First-principles data

Within transition-state theory on ωB97M-V//r2SCAN+rVV10, the reaction [C8H18O3P]* + Ru(tmm)(CO)3 → [C8H18O3P]Ru(tmm)(CO)2* + CO (Ru(tmm)(CO)3 = tricarbonyl(trimethylenemethane)ruthenium) at a full inhibitor layer of octylphosphonic acid (bound by OctPO3H2 + OH* → PC8H18O3* + H2O; 4.1 per nm²) on amorphous SiO2 with 4.1 OH per 100 Å² of surface (1.45 nm² slab cell, gas phase at 10 Pa) (remark: not checked against measurements; from a constrained structure, not a true saddle; one patch of a glass that a learned potential made; the final products' energy is unknown; the slab has a lower form; with estimated vibrations) is found to have a base-10 logarithm of the per-site net rate in s⁻¹ at 150 °C, assuming no competing reactions of -47.0, a base-10 logarithm of the per-site net rate in s⁻¹ at 250 °C, assuming no competing reactions of -38.3 and a base-10 logarithm of the per-site net rate in s⁻¹ at 350 °C, assuming no competing reactions of -32.4.